With r²SCAN, we obtain for t-Hf0.5Zr0.5O2:Ba (P42/nmc) with 3.12% Ba on the cation sublattice and 1.56% charge-compensating V_O on the O sublattice (epitaxially strained to the (111) plane of the polar phase at +1% biaxial strain, in its own lowest-energy orientation, single Zr16Hf15BaO63 SQS) (remark: not checked against measurements; the tetragonal cell is distorted, and is tetragonal only on average) a mean optical permittivity of 4.88.
With GGA-PBEsol, we obtain for tetragonal (P42/nmc) Hf0.5Zr0.5O2 with Sc on 6.25% of the cation sites and compensating vacancies on 1.56% of the O sites (clamped to the polar phase's (001) plane at 0% biaxial strain, in its own lowest orientation, one quasi-random Hf15Zr15Sc2O63 cell) (remark: not checked against measurements) a mean optical permittivity of 5.31.
With r²SCAN+rVV10, we obtain for tetragonal (P42/nmc) ZrO2 with Ga on 3.12% of the cation sites and Nb on 3.12% of the cation sites (stress-free, one quasi-random Zr30GaNbO64 cell) (remark: not checked against measurements) a mean optical permittivity of 5.11.
Calculations on t-HfO2:Er (P42/nmc) with 6.25% Er on the cation sublattice and 1.56% charge-compensating V_O on the O sublattice (σ = 0, single SQS configuration, Hf30Er2O63) with HSE06 (remark: not checked against measurements; the tetragonal cell is distorted, and is tetragonal only on average) yield a mean optical permittivity of 4.39.
Calculations on polar orthorhombic Hf0.5Zr0.5O2 (space group Pca2_1) with 12.5% of the cations replaced by Gd and 12.5% by Ta (σ = 0, single SQS configuration, Hf12Zr12Gd4Ta4O64) with HSE06 (remark: not checked against measurements) yield a mean optical permittivity of 4.57.
Calculations on tetragonal Hf0.5Zr0.5O2:Ge (P42/nmc, Ge at 6.25% of cations) (epitaxially strained to the (001) plane of the polar phase at +1% biaxial strain, in its own lowest-energy orientation, single Hf15Zr15Ge2O64 SQS) with LDA (remark: not checked against measurements; the tetragonal cell is distorted, and is tetragonal only on average) yield a mean optical permittivity of 5.21.
Calculations on monoclinic (P21/c) HfO2 with Cr on 12.5% of the cation sites and compensating vacancies on 3.12% of the O sites (stress-free, one quasi-random Hf28Cr4O62 cell) with r²SCAN (remark: not checked against measurements) yield a mean optical permittivity of 4.62.
Calculations on monoclinic (P21/c) ZrO2 where Gd and Ge occupy 6.25% and 3.12% of the cation sites and compensating vacancies occupy 1.56% of the O sites (σ = 0, single SQS configuration, Zr29Gd2GeO63) with r²SCAN (remark: not checked against measurements) yield a mean optical permittivity of 4.74.
With r²SCAN+rVV10, we obtain for monoclinic (P21/c) Hf0.5Zr0.5O2 where La and Si occupy 12.5% and 6.25% of the cation sites and compensating vacancies occupy 3.12% of the O sites (σ = 0, single SQS configuration, Hf13Zr13La4Si2O62) (remark: not checked against measurements) a mean optical permittivity of 4.53.
With HSE06, we obtain for polar orthorhombic ZrO2 (space group 29) with cation-site Pb at 9.38% and compensating O vacancies on 4.69% of the O sublattice (σ = 0, single SQS configuration, Zr29Pb3O61) (remark: not checked against measurements) a mean optical permittivity of 4.78.
Calculations on tetragonal (P42/nmc) Hf0.25Zr0.75O2 with Gd on 12.5% of the cation sites and compensating vacancies on 3.12% of the O sites (stress-free, one quasi-random Zr21Hf7Gd4O62 cell) with r²SCAN+rVV10 (remark: not checked against measurements; the tetragonal cell is distorted, and is tetragonal only on average) yield a mean optical permittivity of 4.89.
Calculations on polar orthorhombic Hf0.5Zr0.5O2 whose cation sites are 6.25% Al and 6.25% Sc, with 3.12% of the O sites vacant to compensate (σ = 0, single SQS configuration, Hf14Zr14Al2Sc2O62) with HSE06 (remark: not checked against measurements; a more distorted form of the stress-free polar phase is lower) yield a mean optical permittivity of 4.42.
Calculations on the monoclinic P21/c phase of ZrO2 with 12.5% of its cations replaced by La, one adjacent cation plane after another along the c axis of the polar phase, and 3.12% of its O atoms removed for charge neutrality (Zr28La4O62 periodic cell, no epitaxial constraint, relaxed lattice) with GGA-PBEsol (remark: not checked against measurements) yield a mean optical permittivity of 5.22.
With r²SCAN+rVV10, we obtain for P42/nmc-phase Hf0.5Zr0.5O2 with 3.12% Ge cation substitution and uncompensated vacancies on 3.12% of the O sites (σ = 0, single SQS configuration, Zr16Hf15GeO62) (remark: not checked against measurements) a mean optical permittivity of 5.31.
With r²SCAN+rVV10, we obtain for tetragonal HfO2:Te (P42/nmc, Te at 3.12% of cations) (σ = 0, single SQS configuration, Hf31TeO64) (remark: not checked against measurements; the tetragonal cell is distorted, and is tetragonal only on average; the cell is held, and may deform if free; the atoms moved further after the cell was relaxed, which leaves some stress) a mean optical permittivity of 4.82.
Calculations on tetragonal ZrO2:Si (P42/nmc, Si at 6.25% of cations) (epitaxially strained to the (111) plane of the polar phase at +1% biaxial strain, in its own lowest-energy orientation, single Zr30Si2O64 SQS) with LDA (remark: not checked against measurements) yield a mean optical permittivity of 5.41.
With r²SCAN, we obtain for t-Hf0.5Zr0.5O2:Fe (P42/nmc) with 6.25% Fe on the cation sublattice and 1.56% charge-compensating V_O on the O sublattice (σ = 0, single SQS configuration, Hf15Zr15Fe2O63) (remark: not checked against measurements; the cell is held, and may deform if free) a mean optical permittivity of 4.95.
Calculations on ZrO2 with the monoclinic P21/c structure, Lu acceptors on 18.8% of the cation sublattice, O-site vacancies (4.69%) providing charge compensation (σ = 0, single SQS configuration, Zr26Lu6O61) with HSE06 (remark: not checked against measurements; the monoclinic phase is strongly distorted) yield a mean optical permittivity of 4.30.
Calculations on polar orthorhombic HfO2 (space group 29) with cation-site Sb at 18.8% and compensating O vacancies on 4.69% of the O sublattice (σ = 0, single SQS configuration, Hf26Sb6O61) with r²SCAN (remark: not checked against measurements) yield a mean optical permittivity of 4.97.
With r²SCAN+rVV10, we obtain for tetragonal ZrO2:Ce (P42/nmc, Ce at 12.5% of cations) (epitaxially strained to the (001) plane of the polar phase at 0% biaxial strain, in its own lowest-energy orientation, single Zr28Ce4O64 SQS) (remark: not checked against measurements) a mean optical permittivity of 5.33.
With r²SCAN+rVV10, we obtain for polar orthorhombic HfO2 (space group 29) with cation-site Sc at 6.25% and compensating O vacancies on 1.56% of the O sublattice (σ = 0, single SQS configuration, Hf30Sc2O63) (remark: not checked against measurements) a mean optical permittivity of 4.70.
Calculations on polar orthorhombic (Pca21) Hf0.5Zr0.5O2 with La on 6.25% of the cation sites and P on 6.25% of the cation sites (stress-free, one quasi-random Hf14Zr14La2P2O64 cell) with GGA-PBEsol (remark: not checked against measurements; the polar phase is strongly distorted; a more distorted form of the stress-free polar phase is lower) yield a mean optical permittivity of 5.13.
Calculations on polar orthorhombic Hf0.25Zr0.75O2 (space group 29) with cation-site Ba at 6.25% and compensating O vacancies on 3.12% of the O sublattice (σ = 0, single SQS configuration, Zr23Hf7Ba2O62) with r²SCAN+rVV10 (remark: not checked against measurements) yield a mean optical permittivity of 4.91.
With GGA-PBEsol, we obtain for t-ZrO2:Cd (P42/nmc) with 3.12% Cd on the cation sublattice and 1.56% charge-compensating V_O on the O sublattice (σ = 0, single SQS configuration, Zr31CdO63) (remark: not checked against measurements) a mean optical permittivity of 5.55.
Calculations on polar orthorhombic (Pca21) ZrO2 with Sn on 3.12% of the cation sites (stress-free, one quasi-random Zr31SnO64 cell) with HSE06 (remark: not checked against measurements) yield a mean optical permittivity of 4.67.
With HSE06, we obtain for monoclinic (P21/c) Hf0.5Zr0.5O2 where Al and Si occupy 12.5% and 6.25% of the cation sites and compensating vacancies occupy 3.12% of the O sites (σ = 0, single SQS configuration, Hf13Zr13Al4Si2O62) (remark: not checked against measurements) a mean optical permittivity of 4.08.
With r²SCAN, we obtain for polar orthorhombic ZrO2 whose cation sites are 6.25% Gd and 3.12% Si, with 1.56% of the O sites vacant to compensate (σ = 0, single SQS configuration, Zr29Gd2SiO63) (remark: not checked against measurements) a mean optical permittivity of 4.90.
With LDA, we obtain for the tetragonal (P42/nmc) phase of Hf0.5Zr0.5O2 with cation-site Ta on 6.25% of cation sites and anion-site N on 3.12% of anion sites (σ = 0, single SQS configuration, Hf15Zr15Ta2O62N2) (remark: not checked against measurements; the cell is held, and may deform if free) a mean optical permittivity of 5.57.
Calculations on monoclinic (P21/c) HfO2 with Ce on 6.25% of the cation sites, with the dopants filling adjacent cation planes in turn, normal to the polar phase's c axis (stress-free, Hf30Ce2O64 cell) with HSE06 (remark: not checked against measurements) yield a mean optical permittivity of 4.33.
Calculations on monoclinic (P21/c) HfO2 with Y on 6.25% of the cation sites and compensating vacancies on 1.56% of the O sites (stress-free, one quasi-random Hf30Y2O63 cell) with r²SCAN (remark: not checked against measurements) yield a mean optical permittivity of 4.49.
With r²SCAN, we obtain for polar orthorhombic (Pca21) Hf0.5Zr0.5O2 with La on 6.25% of the cation sites and compensating vacancies on 1.56% of the O sites (stress-free, one quasi-random Hf15Zr15La2O63 cell) (remark: not checked against measurements) a mean optical permittivity of 4.83.
With HSE06, we obtain for polar orthorhombic HfO2 (space group 29) with cation-site Er at 12.5% and compensating O vacancies on 3.12% of the O sublattice (σ = 0, single SQS configuration, Hf28Er4O62) (remark: not checked against measurements) a mean optical permittivity of 4.30.